Computed values

* Fe2Co3Cu3 (space group P4mm): r²SCAN magnetization M 1.4 Bohr magnetons per atom
* MoSSe (space group P-3m1): PBE+D3(BJ) total energy with respect to the P-6m2-ordered phase -2.290 meV/atom
* IrRhNiAl3 (space group P3m1): DFT-LDA average DOS within approximately ±0.2 eV of the Fermi level 0.523 states/eV per atom
* HfSi2N4 (space group Imma), on the lattice of GeSi2N4: GFN1-xTB (tight binding) directionally averaged hole effective mass (harmonic mean) 0.776 m_e